Compound, Space group, Functional, Result
monoclinic Ca₃EuO₁₂V₄, "Pm, monoclinic", r2SCAN+U, ⟨V_Bader⟩(Ca) 11.3 Å^3; ⟨V_Bader⟩(Eu) 14.8 Å^3; ⟨V_Bader⟩(V) 6.8 Å^3; ⟨V_Bader⟩(O) 11.9 Å^3
trigonal F₂Sn, "P3̄m1, trigonal", r2SCAN+rVV10, ⟨V_Bader⟩(Sn) 22.1 Å^3; ⟨V_Bader⟩(F) 15.2 Å^3
Heusler Au₂HoIn, -, DFT (r2SCAN), ⟨V_Bader⟩(Ho) 15.1 Å^3; ⟨V_Bader⟩(Au) 24.3 Å^3; ⟨V_Bader⟩(In) 18.9 Å^3
tetragonal Pt₃RhSc₄, "P4/mmm, tetragonal", DFT (r2SCAN), ⟨V_Bader⟩(Sc) 10.1 Å^3; ⟨V_Bader⟩(Rh) 23.1 Å^3; ⟨V_Bader⟩(Pt) 25.4 Å^3
orthorhombic Cr₄HfZr, "F222, orthorhombic", DFT (r2SCAN), ⟨V_Bader⟩(Hf) 16.3 Å^3; ⟨V_Bader⟩(Zr) 15.5 Å^3; ⟨V_Bader⟩(Cr) 16.3 Å^3
monoclinic C₁₄H₂₀N₂S₂, "P2₁/c, monoclinic", r2SCAN+rVV10, ⟨V_Bader⟩(C) 9.1 Å^3; ⟨V_Bader⟩(H) 6.7 Å^3; ⟨V_Bader⟩(N) 15.0 Å^3; ⟨V_Bader⟩(S) 25.5 Å^3
tetragonal GaMn₂Ta, "P4/mmm, tetragonal", DFT (r2SCAN), ⟨V_Bader⟩(Mn) 13.5 Å^3; ⟨V_Bader⟩(Ta) 16.0 Å^3; ⟨V_Bader⟩(Ga) 16.0 Å^3
orthorhombic Ca₂FeRh₂, "Immm, orthorhombic", DFT (r2SCAN), ⟨V_Bader⟩(Ca) 13.9 Å^3; ⟨V_Bader⟩(Fe) 18.5 Å^3; ⟨V_Bader⟩(Rh) 26.7 Å^3
Li3TmAs2, P-3m1, DFT (r2SCAN), ⟨V_Bader⟩(Li) 3.5 Å^3; ⟨V_Bader⟩(Tm) 16.1 Å^3; ⟨V_Bader⟩(As) 37.6 Å^3
hexagonal BO₃Tl₃, "P6₃/m, hexagonal", DFT (r2SCAN), ⟨V_Bader⟩(Tl) 30.0 Å^3; ⟨V_Bader⟩(B) 1.8 Å^3; ⟨V_Bader⟩(O) 15.0 Å^3
C3H5NO3, P21/c, r2SCAN+rVV10, ⟨V_Bader⟩(C) 6.1 Å^3; ⟨V_Bader⟩(H) 4.1 Å^3; ⟨V_Bader⟩(O) 16.6 Å^3; ⟨V_Bader⟩(N) 13.0 Å^3
triclinic BiF₁₅Zr₃, "P1̄, triclinic", DFT (r2SCAN), ⟨V_Bader⟩(Bi) 15.3 Å^3; ⟨V_Bader⟩(Zr) 9.6 Å^3; ⟨V_Bader⟩(F) 14.2 Å^3
orthorhombic CdLiNbO₄, "Cmcm, orthorhombic", DFT (r2SCAN), ⟨V_Bader⟩(Li) 3.3 Å^3; ⟨V_Bader⟩(Cd) 14.1 Å^3; ⟨V_Bader⟩(Nb) 11.6 Å^3; ⟨V_Bader⟩(O) 15.8 Å^3
monophosphate tungsten bronze O₁₄PW₄, -, r2SCAN+U, ⟨V_Bader⟩(W) 8.8 Å^3; ⟨V_Bader⟩(P) 2.8 Å^3; ⟨V_Bader⟩(O) 15.1 Å^3
Ta3SiC, Cmcm, DFT (r2SCAN), ⟨V_Bader⟩(Ta) 14.0 Å^3; ⟨V_Bader⟩(Si) 17.5 Å^3; ⟨V_Bader⟩(C) 11.2 Å^3
TlI, Cmcm, r2SCAN+rVV10, ⟨V_Bader⟩(Tl) 30.8 Å^3; ⟨V_Bader⟩(I) 45.6 Å^3
tetragonal AuIrTi₂, "P4/mmm, tetragonal", DFT (r2SCAN), ⟨V_Bader⟩(Ti) 10.0 Å^3; ⟨V_Bader⟩(Ir) 21.3 Å^3; ⟨V_Bader⟩(Au) 22.3 Å^3
monoclinic Cr₂K₃MnSe₆, "C2/m, monoclinic", DFT (r2SCAN), ⟨V_Bader⟩(K) 20.9 Å^3; ⟨V_Bader⟩(Mn) 11.8 Å^3; ⟨V_Bader⟩(Cr) 11.2 Å^3; ⟨V_Bader⟩(Se) 31.6 Å^3
monoclinic InNb₂Ta₂, "C2/m, monoclinic", DFT (r2SCAN), ⟨V_Bader⟩(Ta) 18.4 Å^3; ⟨V_Bader⟩(Nb) 18.0 Å^3; ⟨V_Bader⟩(In) 21.1 Å^3
monoclinic Bi₂ClInS₄, "C2/m, monoclinic", r2SCAN+rVV10, ⟨V_Bader⟩(Bi) 21.4 Å^3; ⟨V_Bader⟩(In) 15.1 Å^3; ⟨V_Bader⟩(S) 25.2 Å^3; ⟨V_Bader⟩(Cl) 27.1 Å^3
tetragonal Ag₄Ga₄Zn, "I4/mmm, tetragonal", DFT (r2SCAN), ⟨V_Bader⟩(Ag) 17.8 Å^3; ⟨V_Bader⟩(Zn) 14.1 Å^3; ⟨V_Bader⟩(Ga) 16.3 Å^3
monoclinic Br₅CdGeTl, "C2/c, monoclinic", r2SCAN+rVV10, ⟨V_Bader⟩(Tl) 33.4 Å^3; ⟨V_Bader⟩(Cd) 21.3 Å^3; ⟨V_Bader⟩(Ge) 17.8 Å^3; ⟨V_Bader⟩(Br) 38.1 Å^3
RaPtPoO6, P312, DFT (r2SCAN), ⟨V_Bader⟩(Ra) 30.6 Å^3; ⟨V_Bader⟩(Pt) 12.4 Å^3; ⟨V_Bader⟩(Po) 13.0 Å^3; ⟨V_Bader⟩(O) 15.8 Å^3
HfI2Cl2, P2/c, r2SCAN+rVV10, ⟨V_Bader⟩(Hf) 12.8 Å^3; ⟨V_Bader⟩(I) 50.0 Å^3; ⟨V_Bader⟩(Cl) 29.5 Å^3
Remeika phase Co₄La₃Sn₁₃, -, DFT (r2SCAN), ⟨V_Bader⟩(La) 22.1 Å^3; ⟨V_Bader⟩(Co) 15.4 Å^3; ⟨V_Bader⟩(Sn) 24.6 Å^3
poitevinite (CuSO₄·H₂O), -, r2SCAN+U, ⟨V_Bader⟩(Cu) 9.2 Å^3; ⟨V_Bader⟩(H) 1.6 Å^3; ⟨V_Bader⟩(S) 3.5 Å^3; ⟨V_Bader⟩(O) 14.4 Å^3
rhombohedral Np₃Rb₄ScTe₈, "R3̄m, rhombohedral", r2SCAN+rVV10, ⟨V_Bader⟩(Rb) 29.9 Å^3; ⟨V_Bader⟩(Sc) 12.6 Å^3; ⟨V_Bader⟩(Np) 24.1 Å^3; ⟨V_Bader⟩(Te) 49.6 Å^3
monoclinic LaSe₆Sr₅, "C2/m, monoclinic", r2SCAN+rVV10, ⟨V_Bader⟩(Sr) 19.5 Å^3; ⟨V_Bader⟩(La) 23.3 Å^3; ⟨V_Bader⟩(Se) 39.5 Å^3
CH5SeSBr3, P1, r2SCAN+rVV10, ⟨V_Bader⟩(C) 10.9 Å^3; ⟨V_Bader⟩(H) 5.6 Å^3; ⟨V_Bader⟩(Se) 24.9 Å^3; ⟨V_Bader⟩(S) 22.8 Å^3; ⟨V_Bader⟩(Br) 35.6 Å^3
tetragonal Hf₄IrNi, "I422, tetragonal", DFT (r2SCAN), ⟨V_Bader⟩(Hf) 17.4 Å^3; ⟨V_Bader⟩(Ni) 17.9 Å^3; ⟨V_Bader⟩(Ir) 25.1 Å^3
tetragonal AgAuNi, "P4/nmm, tetragonal", DFT (r2SCAN), ⟨V_Bader⟩(Ni) 10.8 Å^3; ⟨V_Bader⟩(Ag) 16.5 Å^3; ⟨V_Bader⟩(Au) 18.1 Å^3
tetragonal NbW₃, "P4/mmm, tetragonal", DFT (r2SCAN), ⟨V_Bader⟩(Nb) 13.5 Å^3; ⟨V_Bader⟩(W) 17.3 Å^3